DFT results

a (112̄0)-oriented hexagonal VTiC₂ surface [No. 194] (6.0 Å thin film) was studied in HSEsol, where its theoretical electronic band gap equals 0.00 eV.
a (010)-oriented orthorhombic RhSc₃ surface [No. 62] (8.4 Å thin film) was studied in HSE12s, where its theoretical electronic band gap equals 0.00 eV. In the lab, bulk RhSc3 (phase not stated) shows a band gap of 0 eV (a metal, no gap).
orthorhombic Bi₂PdCs₂ [No. 63] was studied in HSE06, where its theoretical electronic band gap equals 0.98 eV.
Within PBEsol, monoclinic InHgPd₂Sc₄ [No. 12] is found to have a theoretical electronic band gap of 0.00 eV.
Within HSE06, a (110)-oriented cubic W₂NbTa surface [No. 225] (11.3 Å thin film) is found to have a theoretical electronic band gap of 0.00 eV.
Within r²SCAN+rVV10, a (010)-oriented orthorhombic SnNiSb surface [No. 31] (10.9 Å thin film) is found to have a theoretical electronic band gap of 0.00 eV.
Within HSE06, MoSi2-type Al₂Os is found to have a theoretical electronic band gap of 1.03 eV.
Within optB88-vdW, Li2SnF6 [P321] is found to have a theoretical electronic band gap of 5.65 eV.
Within TM, a (001)-oriented orthorhombic Al₈Ir₂W surface [No. 71] (16.5 Å thin film) is found to have a theoretical electronic band gap of 0.00 eV.
Within HSE06, monoclinic Al₃In₂N₅ [No. 5] is found to have a theoretical electronic band gap of 3.02 eV.
a (101̄0)-oriented hexagonal Zn₃Co₂Hf₃ surface [No. 189] (5.8 Å thin film) was studied in HSE06, where its theoretical electronic band gap equals 0.00 eV.
Within r2SCAN, tetragonal WNb₄Si₃ [No. 140] is found to have a theoretical electronic band gap of 0.00 eV.
Within HISS, monoclinic Ga₅Al₃Co₆ [No. 6] is found to have a theoretical electronic band gap of 0.00 eV.
Within HSE06, a (101̄0)-oriented hexagonal In₃CuRh₂La₃ surface [No. 189] (13.0 Å thin film) is found to have a theoretical electronic band gap of 0.00 eV.
The (11-20) surface of KBiTe2 [R-3m] (4.5 Å film) was studied in PBEsol, where its theoretical electronic band gap equals 1.59 eV.
Within HSE06, hexagonal BiZnFr [No. 187] is found to have a theoretical electronic band gap of 0.00 eV.
a (112̄0)-oriented rhombohedral Zn₃Cd₂S₂Se₃ surface [No. 160] (4.0 Å thin film) was studied in HSE06, where its theoretical electronic band gap equals 3.24 eV.
The (010) surface of HgTl2SnI4 [C2/m] (7.0 Å film) was studied in HSE06, where its theoretical electronic band gap equals 2.18 eV.
Within r²SCAN+SOC, tetragonal MoZr₅ [No. 123] is found to have a theoretical electronic band gap of 0.00 eV.
Within HSE06, a (010)-oriented slab of CuAg₅ (~8 Å thick ({11-20} of the parent hexagonal lattice)) is found to have a theoretical electronic band gap of 0.00 eV.
Within HSE06, the (001) surface of TlCdBr3 [Pnma] (7.6 Å film) is found to have a theoretical electronic band gap of 4.27 eV.
Within r2SCAN, a (101)-oriented tetragonal RhIr₂ surface [No. 139] (10.5 Å thin film) is found to have a theoretical electronic band gap of 0.00 eV.
Within HSE06, the (010) surface of Ta3WMo [C2/m] (9.1 Å film) is found to have a theoretical electronic band gap of 0.00 eV.
a (010)-oriented alpha-RuP₄ surface [No. 14] (11.6 Å thin film) was studied in HSE06, where its theoretical electronic band gap equals 0.99 eV. In experiments on bulk RuP4 (r, CdP4 type, P21/c), the band gap is 0.38 eV (powder, 300 to 500 K, thermal gap, twice the resistivity activation energy, resistivity vs temperature).